Calculated properties

With r2SCAN-L, we obtain for CsCl-type ScAu a density of states N(E) averaged over approximately EF ± 0.4 eV of 0.818 states/eV per atom.
With PBEsol, we obtain for a TaNb2W8(001) slab [C2/m, no. 12] (slab thickness = 13.7 Å) a surface formation energy of 3.8 J/m^2.
Calculations on the point defect S_O in La5Si3O [P6_3/mcm, no. 193] (1 of 4 replaced) with HSE06 yield an energy of substitution of 1.5 eV.
With r²SCAN, we obtain for the (010) surface of Pd3Ag4 [Immm] (9.9 Å film) a density of states N(E) averaged over approximately EF ± 0.2 eV of 0.398 states/eV per atom.
With PBEsol, we obtain for HfZrCoAs [P2_1/m, no. 11] a computed band-gap energy of 0.0 eV.
With PBEsol, we obtain for the point defect Ar_i^{×} in La2FeIr4Ge3 [P-4m2, no. 115] (relative to the pure elements, supercell of 30 atoms) (remark: not the ground state) an energy of formation of 6.8 eV.
With LDA, we obtain for Rb2NbI6 [Fm-3m, no. 225] an E_f of -1.3 eV atom⁻¹.
With MS1, we obtain for the (110) surface of Ba2AuP [Fm-3m] (13.8 Å film) a computed min. direct gap of 0.826 eV.
With HSE12, we obtain for an In3Al2P4As(100) slab [Imm2, no. 44] (slab thickness = 8.1 Å) an E_vac − E_VBM of 5.9 eV.
With PBEsol, we obtain for Pd2P [Cmc2_1, no. 36] a length of lattice vector a of 3.232 angstrom, a b of 16.62 angstrom, a cell parameter along the c axis of 6.347 angstrom, a theoretical density of 9.502 g cm⁻³, an average nearest-neighbor distance ⟨dNN⟩ of 2.376 angstrom and a shortest interatomic distance of 2.355 angstrom.
Calculations on Nb3MoN4 [P-6m2, no. 187] with AM05 yield a density of states N(E) averaged over approximately EF ± 0.4 eV of 0.341 states/eV per atom.
With LDA, we obtain for Al3GaTe10 [P1, no. 1] (remark: doubtful: it includes the strain energy of another functional's geometry) a ΔE_mix vs. C2/m Al2Te5 and C2/m Ga2Te5 of 1.166 meV per atom.
Calculations on the (10-10) surface of Mg3La3PdIn2 [P-62m] (6.6 Å film) with HSE06 yield a workfunction of 2.6 eV.
With HSE06, we obtain for the (100) surface of ScCuOS [P4/nmm] (10.8 Å film) an average nearest-neighbor distance ⟨dNN⟩ of 2.125 angstrom, a height difference between the highest and lowest nuclei in the film of 9.450 angstrom and a shortest interatomic distance of 1.962 angstrom.
Calculations on CaY2Au2CuIn3 [Cm, no. 8] with r²SCAN yield a length of lattice vector a of 7.752 angstrom, a b of 13.39 angstrom and a cell parameter along the c axis of 3.860 angstrom.
With SOGGA, we obtain for Ba3SrSn2Te6 [P1, no. 1] (remark: doubtful) an electron effective mass m* of 0.29 m_e.